Computed values

1. Lu3Fe2Si3 (Cmcm): r²SCAN+DMFT at 600 K with a fixed double counting daylight transmittance of a metal's 10 nm film by DMFT 29 %, paramagnet's gap in DMFT's optics 0.0 eV, weight of the conductivity under 0.5 eV by DMFT, as a share of the bands' 104 %, absorption coefficient at 5000 nm by DMFT 15.1 per μm, reflectance at 5000 nm by DMFT 71 %, solar absorptance of a flat surface by DMFT 48 %